[r²SCAN] NiRh2In3 (No. 164): elastic constant (C11) = 245 GPa, elastic constant (C12) = 125 GPa, elastic constant (C13) = 106 GPa, elastic constant (C33) = 261 GPa, elastic constant (C44) = 33.6 GPa, elastic constant (C14) = 27.9 GPa
[r²SCAN] SrLaPd2 (No. 11): elastic constant (C46) = 2.4 GPa
[r²SCAN] BiInO3 (No. 62): elastic constant (C11) = 242 GPa, elastic constant (C12) = 115 GPa, elastic constant (C13) = 106 GPa, elastic constant (C22) = 207 GPa, elastic constant (C23) = 111 GPa, elastic constant (C33) = 225 GPa
[r²SCAN+U] Ca2AlMoO5 (No. 9): elastic constant (C44) = 77.8 GPa, elastic constant (C55) = 61.9 GPa, elastic constant (C66) = 49.1 GPa, elastic constant (C15) = 5.0 GPa, elastic constant (C25) = -39.8 GPa, elastic constant (C35) = -12.4 GPa
[r²SCAN] YbOs2Al10 (No. 63): elastic constant (C44) = 79.2 GPa, elastic constant (C55) = 69.4 GPa, elastic constant (C66) = 61.9 GPa
[r²SCAN+rVV10] C19H16O2 (P-1): elastic constant (C11) = 20.1 GPa, elastic constant (C12) = 6.4 GPa, elastic constant (C13) = 5.4 GPa, elastic constant (C22) = 22.6 GPa, elastic constant (C23) = 10.5 GPa, elastic constant (C33) = 26.4 GPa
[r²SCAN+U] BaV10O17 (No. 15): elastic constant (C44) = 92.5 GPa, elastic constant (C55) = 65.1 GPa, elastic constant (C66) = 95.9 GPa, elastic constant (C15) = 2.6 GPa, elastic constant (C25) = 6.3 GPa, elastic constant (C35) = 13.1 GPa
[r²SCAN+rVV10] C10H8CdClN3S (P-1): elastic constant (C45) = 2.8 GPa, elastic constant (C46) = -0.5 GPa, elastic constant (C56) = 0.3 GPa
[r²SCAN+rVV10] C28H24CoN18 (No. 2): elastic constant (C24) = 0.6 GPa, elastic constant (C25) = 1.4 GPa, elastic constant (C26) = 5.2 GPa, elastic constant (C34) = -3.7 GPa, elastic constant (C35) = 2.7 GPa, elastic constant (C36) = -3.6 GPa
[r²SCAN+rVV10] Hg3SeS2 (No. 9): elastic constant (C44) = 11.2 GPa, elastic constant (C55) = 11.1 GPa, elastic constant (C66) = 15.8 GPa, elastic constant (C15) = 6.4 GPa, elastic constant (C25) = -6.3 GPa, elastic constant (C35) = -0.2 GPa
[r²SCAN] La2MnPd3Ge4 (No. 115): elastic constant (C11) = 167 GPa, elastic constant (C12) = 58.6 GPa, elastic constant (C13) = 90.9 GPa, elastic constant (C33) = 143 GPa, elastic constant (C44) = 53.2 GPa, elastic constant (C66) = 32.2 GPa
[r²SCAN] BaNb2O6 (P-31m): elastic constant (C11) = 216 GPa, elastic constant (C12) = 123 GPa, elastic constant (C13) = 48.7 GPa, elastic constant (C33) = 91.4 GPa, elastic constant (C44) = 29.4 GPa, elastic constant (C15) = 17.6 GPa